Computed values

Within DFT-r2SCAN, N-decorated O vacancy near the interface of amorphous ZrO2 on amorphous Al2O3 (distance from interface 1 into the amorphous Al2O3: 0.1 Å) (remark: one site in one model; includes a wider rearrangement of the stack; a lower structure may be missing; the passivant doesn't stay bonded at the defect; an unsure charge correction; its depth differs with its charge; not checked against measurements) is found to have an Eb(N) at EF = EV of a-ZrO2 (vs. free N atom, Eb > 0 means bound) of 2.77 eV.

Within DFT-r2SCAN, N-decorated O vacancy near the interface of amorphous HfO2 on amorphous InGaZn4O7 (distance from interface 1 into the amorphous HfO2: 0.2 Å) (remark: one site in one model; the defect moves or rebonds away from this site; a lower structure may be missing; includes a wider rearrangement of the stack; not checked against measurements) is found to have a dissociation energy for release of a free N atom, defect charge q = +2 in both initial and final states of 2.22 eV and a N binding energy with EF at the conduction band edge of a-InGaZn4O7 (free-atom reference, positive = bound) of 2.22 eV.